Computed values

one Cs atom on defect-free freestanding single-layer 1T-PtS2, where the atom settles on the sheet by r²SCAN+rVV10 (remark: the spin state depends on the k-mesh) → site-projected moment of Cs (Hirshfeld scheme) 0.03 μB, total spin moment M_tot 1 μB